{"compound": "trigonal Al2 C1 Ga1", "space_group": "P3m1", "method": "r²SCAN", "charge-current spin polarization P_j (majority spin positive) [%]": 0.00, "minimum plasma energy ħω_p over all directions [eV]": 2.85, "highest Drude plasma frequency along any direction [eV]": 6.34, "electron mean free path–resistivity product λρ_0 [10⁻¹⁶ Ω m²]": 19.2, "best-axis resistivity scaling figure of merit ρ_0 × λ [10⁻¹⁶ Ω m²]": 14.9, "(ρλ)_max (worst axis) [10⁻¹⁶ Ω m²]": 46.2}
{"compound": "rhombohedral B1 Ca2 N2", "space_group": "R-3m", "method": "GGA-PBEsol", "shear modulus μ [GPa]": 10, "elastic modulus [GPa]": 27}